DFT results

When a single Bi adatom on bare rutile TiO2(110) (unreacted with the surface) is calculated with HSE06+D3(BJ)//r2SCAN+rVV10 (remark: the same calculation in r2SCAN+rVV10 missed its lab check; depends on the slab's thickness), the energy gain on adsorption of an isolated atom, E(slab) + E(free atom) − E(adatom/slab) is 1.17 eV.
When C diffusion along the Σ11 (113)[1-10] symmetric tilt grain boundary in bcc Mo is calculated with RPBE (remark: the same calculation in r2SCAN missed its lab check), the energy difference between substitutional C and the most stable state of C there is 1.85 eV and the energy of the C interstitial relative to the lowest-energy C configuration there is 0.00 eV.